Calculated properties

compound  symmetry  system  functional  remark  result
intermediate in the aqueous oxidation of the Si-As bond of SiH2(OH)-AsH2 (a cluster model of arsenic-doped silicon) by peracetic acid with HF  -  3 further explicit waters, etchant at 1 mol/L, its parts already together, multistep oxidation; at this point: adduct  B3LYP-D4/C-PCM  -  Si(central)–As(leaving) bond length 2.477 Å
N diffusion along the fcc Cu Σ3[1-10](111) STGB  -  -  DFT (PBEsol)  the same calculation in r2SCAN missed its lab check  activation energy for diffusion along [1-10] (including any defect formation energy) 1.10 eV; activation energy for diffusion along [11-2] (including any defect formation energy) 1.10 eV; activation energy difference relative to bulk diffusion, along the easiest direction 0.02 eV; activation enthalpy of s·δ·Dgb relative to volume diffusion, lowest-energy direction -0.06 eV
α-quartz silicon dioxide  -  point defect Cd_{Si}, charge -1, spin 1/2, about C1 symmetry, nucleus: Cd with 4 O at 2.03 to 2.40 Å, part of the defect, 2.4 Å from the atom with the most spin  hybrid DFT (HSE06)  -  Voronoi spin population of the atom -0.002 electrons; s contribution to the site's PAW-sphere spin magnetisation -0.001 electrons; integrated p spin density inside the atomic PAW sphere -0.003 electrons; d contribution to the site's PAW-sphere spin magnetisation 0.001 electrons
a single Al adatom on W(211)  -  -  DFT (PBEsol)  -  closest W separation at the energetically most favourable adsorption site 2.61 Å; perpendicular height over the clean surface's highest atom, in the most favorable site 1.23 Å; Bader charge in the ground-state adsorption site 0.67 e; abs(μ_spin) on the adatom (Hirshfeld, lowest site) 0.00 Bohr magnetons
amorphous oxide with a metal composition of In:Ga:Zn = 2:1:2  -  In atom (neighbours O at 2.16, 2.25, 2.31, 2.33 and 2.34 Å; H at 1.87 Å; nearest metal Zn at 2.88 Å; 1.87 Å from the defect) at an O vacancy holding one H (charge -1; as H on metal; the missing O was bonded to 1 In, 1 Ga and 1 Zn; nearest metals Ga at 1.8 Å, Zn at 1.9 Å, Zn at 2.5 Å, In at 2.7 Å and Ga at 3.6 Å)  HSE06 ΔSCF on r2SCAN geometries  not checked against measurements; a learned potential made the glass; it may ionize in a larger cell; metals trap two of the electrons, and in HSE06 such forms are almost never as stable as charge +1; without the cell's charged background, about 0.2 eV higher per unit of positive charge  ΔEB(In 3d) with respect to the pristine-film In average -0.07 eV
Si dangling bond with mixed back-bonding (two O, one Si) near SiO₂-covered Si(110)  -  1.4 Å into the amorphous SiO2 from interface 1, total charge 0, reaction: Si-H + HCl → Si-Cl + H2  r2SCAN + transition-state theory with a kT/h prefactor  one path at one site in one model; the products have a lower arrangement; not checked against measurements  decadic logarithm of the ZPVE-corrected rate constant of the reverse reaction in s⁻¹ at 125 °C -7.2; decadic logarithm of the ZPVE-corrected rate constant of the reverse reaction in s⁻¹ at 400 °C 1.3
rhodium metal (Rh)  Fm-3m, cubic  (111) cleavage through a layer of interstitial F, F coverage 4.0 atoms nm⁻² or 1 per 4 primitive 1×1 cells, no net cell charge, cleavage through a 2.19 Å interlayer gap  DFT (r2SCAN)  r2SCAN probably overstates the clean faces' magnetism  decohesion stress at 0.25 Å opening without atomic relaxation 16.2 GPa; decohesion stress at 0.38 Å opening without atomic relaxation 17.7 GPa; decohesion stress at 0.45 Å opening without atomic relaxation 17.5 GPa; decohesion stress at 0.65 Å opening without atomic relaxation 14.9 GPa; decohesion stress at 0.9 Å opening without atomic relaxation 11.6 GPa; decohesion stress at 1.4 Å opening without atomic relaxation 6.28 GPa
gallium(III) arsenide (GaAs)  -  As_{Ga}–Hᵢ, charge 0, spin 1/2, about C3v symmetry, nucleus: As with 3 Ga at 2.43 Å, 4.06 Å from the atom with the most spin  PBEsol on HSE06 geometries  this charge is never the stable one; rough, as it's sensitive to the k-mesh  eQV_zz/h at the ⁷⁵As nucleus -20.4 MHz
Si(100)-(2×1) slab with one OH at the same end of every dimer in a row and one H at the opposite end  -  S atom (in O2S; bonded to 2 O) of reacted SO2 (inserted into a surface Si-Si bond), at a coverage of 0.85/nm²  r2SCAN on r2SCAN+rVV10 geometries  the surface is metastable, as it has a lower form; other products may be lower; less sure, as electrons probably drifted into a level that the hole pulls down  Bader charge of S with the core hole (hole charge included) 1.04 e; adsorbate Bader electron gain in the core-hole state (overstates charge transfer) 0.39
amorphous In-Ga-Zn oxide (In:Ga:Zn = 2:1:1)  -  O atom (bonded to 3 In and 1 Ga; 2.76 Å from the defect) at an O vacancy (charge +2; the missing O was bonded to 2 In and 1 Ga; nearest metals In at 2.0 Å, In at 2.3 Å, Ga at 2.5 Å, In at 3.1 Å and In at 3.4 Å)  HSE06 on r2SCAN geometries  such values missed their lab check; a learned potential made the glass; includes a lasting rearrangement of the glass  oxygen-17 quadrupolar coupling C_Q -2.63 MHz
Ta₄N₃  I4/mmm, tetragonal  fluorine trapped by the nitrogen vacancy, lowest in energy of the symmetry-distinct N sites  PBEsol on rescaled r2SCAN geometries  not checked against measurements; includes the vacancy's move to another kind of site  log₁₀ cv for 50% F trapping at 100 °C (cv in vacancies per host atom) -11.2; log₁₀ cv for 50% F trapping at 400 °C (cv in vacancies per host atom) -6.3; log₁₀ cv for 50% F trapping at 800 °C (cv in vacancies per host atom) -3.9
(La, Mo) co-doped monoclinic ZrO₂ (P21/c) with 12.5% La and 6.25% Mo on the cation sites  -  fully relaxed, single Zr₂₆La₄Mo₂O₆₄ SQS  hybrid DFT (HSE06)  not checked against measurements; the monoclinic phase is strongly distorted  calculated band-gap energy (counting any defect levels) 3.57 eV
C on Si's site with added H near the interface of nitrided SiO2 on 4H-SiC(11-20)  -  interface 1, 6.8 Å inside the 4H-SiC  HISS  one site in one model; the passivant doesn't stay bonded at the defect; not checked against measurements  energy gain on capture of a free H atom (positive if bound) without change of the charge state 0 1.58 eV; hydrogen binding energy referenced to the isolated atom (εF = E_VBM of 4H-SiC, positive if favorable) 3.27 eV; binding energy relative to an isolated H atom with the Fermi level at midgap of 4H-SiC (positive = bound) 1.58 eV
alpha-Al2O3  -  Bi on Al's site, charge -1, spin 1/2, about C3 symmetry, nucleus: Bi with 3 O at 2.14 Å, part of the defect and with the most spin  PBEsol on HSE06 geometries  the isotropic part lacks core polarization  isotropic ²⁰⁹Bi hyperfine coupling a -500 MHz; b for ²⁰⁹Bi (A∥ = a + 2b) 878 MHz
hafnia (HfO₂)  P4₂/nmc, tetragonal  point defect Ag_{Hf}  DD-RSH-CAM  less sure for a partly filled d or f shell  transition level ε(2−/+) measured from the VBM 2.29 eV; transition level ε(2−/+) measured down from the CBM 5.06 eV; transition level ε(3−/2−) measured from the VBM 2.76 eV; transition level ε(3−/2−) measured down from the CBM 4.58 eV; transition level ε(4−/3−) measured from the VBM 6.58 eV; transition level ε(4−/3−) measured down from the CBM 0.77 eV
MoO₂I₂ on the (110) surface of molybdenum precovered with 10.7 hydrogen atoms per nm²  -  surface cell area 1.12 nm²  rev-vdW-DF2  it may split as it lands  adsorption-induced work function change 0.25 eV
tetragonal perovskite BTO  -  point defect P_{Ti}  DD-RSH-CAM  the perfect host is probably unstable at 0 K; this method missed its lab check  transition level ε(0/+) measured down from the CBM 0.38 eV
ordered Ga₀.₇₅Al₀.₂₅P  P-43m, cubic  point defect Ir_{Al}, alloy with an ordered atomic arrangement  DFT (r2SCAN)  this charge state isn't settled  iridium Bader net charge at a total defect charge of -1 -0.20 e; iridium Bader net charge at a total defect charge of -2 -0.32 e
Re  P63/mmc  Fe migration by the vacancy mechanism, on Re's site, paired with a vacancy of Re  DFT (r2SCAN)  -  QB(Fe, TS) from Bader charge analysis 0.19 e; Fe magnetic moment at the saddle point 2.21 Bohr magnetons; saddle-point relaxation volume -6.4 Å3; shortest Fe-Re interatomic distance at the saddle point 2.51 Å
gaseous In(CH3)(OH)2  -  -  ωB97X-D3(BJ)  -  electric dipole magnitude 3.13 D
metathesis reaction Ga(CH₃)₃ + BBr₃ → Ga(CH₃)₂Br + BBr₂CH₃ in the gas phase  -  -  PW6B95-D3(BJ)//ωB97X-D3(BJ)  not checked against measurements  activation enthalpy at 298 K relative to the separated reactants on the singlet surface 16.6 kJ mol⁻¹
hafnium orthosilicate (HfSiO₄)  I4₁/amd, tetragonal  point defect Sc_{Hf}, charge +1, spin 1, about C1 symmetry, nucleus: Si with 4 O at 1.60 to 1.71 Å, 1.71 Å from the atom with the most spin  hybrid DFT (HSE06)  a lower, rearranged state exists; the isotropic part lacks core polarization  isotropic ²⁹Si hyperfine parameter A_iso 13.8 MHz; silicon-29 dipolar hyperfine coupling constant (A∥ − A_iso)/2 0.54 MHz
an N dangling bond (backed by two Al and one Ga) near the interface of SiO2 on the polar faces of Al0.25Ga0.75N  -  0.8 Å into the Al0.25Ga0.75N from interface 2, the N face, (000-1), of Al0.25Ga0.75N against SiO2, total charge 0, reaction: N-H + H′2 → N-H′ + HH′  hybrid DFT (HSE06)  one path at one site in one model; not checked against measurements  forward energy barrier 1.55 eV; energy of the transition state relative to the final state 1.55 eV; reaction energy ΔEr (EFS − EIS) 0.00 eV
molybdenum disilicide (MoSi₂)  I4/mmm, tetragonal  point defect Fe_{Si}  DFT (r2SCAN)  -  Bader charge on Fe 0.36 e; Fe site moment, m(Fe) 3.21 Bohr magnetons; relaxation volume 2.1 Å3; minimum Fe-Si distance 2.55 Å; minimum Fe-Mo distance 2.65 Å
Si0.5Ge0.5(100)-(2×1), with one Cl on each dimer atom  -  surface Ge atom (bonded to 2 Si and Ge, and to I of the adsorbate; 2.1 Å below the adsorbate-free surface's top heavy atom) beside reacted SiH2I2 (split into ClH2ISi (with Cl from the slab, with no bond to the surface) and I (on Ge)), coverage 0.82 per nm²  r2SCAN on r2SCAN+rVV10 geometries  one random arrangement of the alloy; other products may be lower  ground-state Bader charge of Ge 0.09 e; Bader charge of Ge with the core hole (hole charge included) -0.43 e
polar o-phase Hf₀.₅Zr₀.₅O₂ (Pca2_1) doped with Sr on 3.12% of cation sites, with 1.56% of the O sites vacant for charge compensation and a further 3.12% vacant uncompensated  -  fully relaxed, single Zr₁₆Hf₁₅SrO₆₁ SQS  DFT (LDA)  not checked against measurements  bulk modulus K (VRH) 218 GPa; arithmetic mean of the Voigt and Reuss shear moduli 103 GPa
wurtzite GaN  P63mc  Cd on Ga's site next to P on N's site, charge 0, spin 1/2, about Cs symmetry, nucleus: Ga with 3 N at 1.92 to 1.94 Å and 1 P at 2.22 Å, 2.22 Å from the atom with the most spin, mean of 2 alike  hybrid DFT (HSE06)  -  ⁶⁹Ga quadrupolar coupling constant CQ 11.4 MHz; electric field gradient asymmetry parameter 0.52; Voronoi spin population of the atom 0.006 electrons; s contribution to the site's PAW-sphere spin magnetisation -0.003 electrons; integrated p spin density inside the atomic PAW sphere -0.003 electrons; d contribution to the site's PAW-sphere spin magnetisation 0.006 electrons
bare Ag(111)  -  ordered monolayer of the alcohol C10H5F17O (R-OH → RO* + ½ H2, R = 1H,1H,2H,2H-perfluorodecyl), 2.78 molecules per nm², 1 per cell  optB88-vdW on rev-vdW-DF2 geometries  this kind of calculation missed its lab check; such changes were mostly too negative; noisy by about 0.05 eV  coating-induced work function change -0.08 eV
amorphous oxide with a metal composition of In:Ga:Zn = 3:1:1  -  In atom (with a share of the trapped electrons; neighbours O at 2.13, 2.13, 2.28 and 2.31 Å; nearest metal In at 2.91 Å; 1.91 Å from the defect) at an O vacancy with one H 3.4 Å away (charge -1; as H on metal; the missing O was bonded to 2 In, 1 Ga and 1 Zn; the metals nearest to the vacant site are In at 1.9 Å, In at 1.9 Å, In at 2.5 Å, Zn at 2.5 Å and Ga at 3.3 Å)  DFT (r2SCAN)  a learned potential made the glass; metals trap two of the electrons, and in HSE06 such forms are almost never as stable as charge +1  ns(defect) − ns(no defect) within the same atom's sphere 0.13
ordered GeSe₀.₂₅S₀.₇₅  P-1, triclinic  point defect Ca_{Ge}, ordered alloy, Wyckoff position 2i, coordinated by 3 S at an average distance of 2.44 Å  r2SCAN+rVV10  -  dNN(Ca–S) at q = 0 2.79 Å; Ca off-site displacement, q = 0 0.42 Å
amorphous In-Ga-Zn oxide (In:Ga:Zn = 3:2:1)  -  In atom (bonded to 6 O at 2.06 to 2.41 Å), defect-free, quenched sample 8  DFT (r2SCAN)  such values missed their lab check, which had only other elements; a learned potential made the glass  ¹¹⁵In NQCC (C_Q) -249 MHz; quadrupolar asymmetry parameter ηQ 0.45
Ru deposition on an Ru(0001) substrate by thermal ALD with sequential exposures to Ru(1,3-C6H8)(CO)₃ and H₂O  -  doses: 10 Pa for 2 s then 100 Pa for 10 s, with 5 s purges, chd: 1,3-cyclohexadiene  a mean-field microkinetic model on r2SCAN+rVV10//rev-vdW-DF2 (worse than guessing on published processes)  this model missed its lab check; the model has no sink for the precursor's carbon, so any that stays limits growth; unlimited, CVD-like growth from an endless supply of gas  net Ru atom uptake per ALD cycle at 100 °C 0.19 atoms/nm²